When AgBi2S3Cl in P2_1/m is calculated with r2SCAN shifted to the HSE06 gap, the long-wavelength limit of the optical refractive index n∞ is 3.16, the optical permittivity ε_opt is 10.0, the n(589 nm) is 3.79, the long-wavelength birefringence is 0.329, the birefringence value (Δn) at λ = 589 nm is 0.656 and the optical absorption edge at 1 μm⁻¹ (direct transitions only) is 2.02 eV. We ran r2SCAN+rVV10 shifted to the HSE06 gap on Cs2SiCl5F in I4mm and found that its long-wavelength limit of the optical refractive index n∞ is 1.67, its optical permittivity ε_opt is 2.79, its n(589 nm) is 1.69, its long-wavelength birefringence is 0.019, its birefringence value (Δn) at λ = 589 nm is 0.021 and its νd is 52.